Calculations on MgCu2B2 (I4/mmm) with DFT-PBEsol yield a bulk modulus K of 155 GPa.
Calculations on ordered Si0.5Ge0.5S2 (P21) with SevenNet-l3i5+D3(BJ) (machine-learned potential) yield a bulk modulus K of 18 GPa.
Calculations on InGa3AlP5 (Cm) with PET-OMat-S (machine-learned potential) yield a bulk modulus K of 73 GPa.
With hybrid DFT (HSE06), we obtain for Cu1 K1 S1 (Pnma) a bulk modulus K of 17 GPa.
Calculations on Hg4S3Te (R3m) with DFT (LDA) yield a bulk modulus K of 61 GPa.
Calculations on Hf2 N3 W2 (Imm2) with DFT-PBEsol yield a bulk modulus K of 305 GPa.
With DFT-PBEsol, we obtain for ordered Mg0.2Zn0.8S0.2Te0.8 (I-4) a bulk modulus K of 51 GPa.
With DFT (r2SCAN), we obtain for V6Mn4CoPd (I4/mmm) (remark: doubtful) a bulk modulus K of 100 GPa.
With DFT-PBEsol, we obtain for Ni1 Si3 Ta1 Zr1 (Amm2) a bulk modulus K of 155 GPa.
Calculations on Ag2 Ge1 Hg1 Te4 (I-42m) with DFT-PBEsol yield a bulk modulus K of 47 GPa.
With DFT-PBEsol, we obtain for Cu1 Mg1 Sc1 (P-62m) a bulk modulus K of 73 GPa.
Calculations on PdZn2 (P4/mmm) with PET-MAD-S 1.6 (machine-learned potential) yield a bulk modulus K of 94 GPa.